First-principles data

Cd$_{2}$HgZnTe$_{4}$ [Pm] was studied in r2SCAN+SOC (remark: doubtful: it includes the strain energy of another functional's geometry), where its energy of mixing ΔE$_{mix}$ (reference states: Cd$_{3}$ZnTe$_{4}$ and Hg$_{3}$ZnTe$_{4}$, both in space group Pm) equals 1.968 meV atom⁻¹.